Simulation summary

PET-OMAD-S (machine-learned potential) predicts that ordered Zr2Al0.5In0.5N (space group P-6m2, #187) (remark: without LO-TO splitting) has a top optical phonon of 531 cm⁻¹.